First-principles data

We ran r²SCAN+rVV10 on S adsorbed on clean Al(110), coverage 17.8 nm⁻² (0.90 nm² cell) (remark: a rebuilt layer, which a real surface needn't reach; from a provisional projection) and found that its mean S–Al pair ICOHP for added S located more than 0.6 Å below the topmost of its 3 bonded Al is -4.68 eV and its mean ICOBI bond order of S–Al bonds for an added S atom bound to 3 Al with at least one of them over 0.6 Å higher than itself is 0.64.